DFT results

Formula; Space group; Case; Functional; Computed Eg (direct) [eV]
NaP₂BiSe₆; P2₁, #4; (001) in-plane biaxial strain of +1%, no out-of-plane cell relaxation; HSE06@PBE; 2.607
ordered InSe₀.₂₅S₀.₇₅; Pm, #6; -; DFT-PBEsol; 1.339
SnSSe; P3m1, #156; -; rSCAN; 1.166
LiYS2; R-3m; -; revPBE; 3.009
LiBGeO4; I-4; -; DFT-PBEsol; 4.857
Si5GeN8; Pm; +4.5% biaxial strain in the (001) plane, other dimensions held; DFT-PBE; 3.240
2H-InCuO₂; -; -; GW (G0W0 from PBEsol); 1.637
ordered WS₀.₅Se₁.₅; P6̄m2, #187; -; HSE06@PBE; 1.534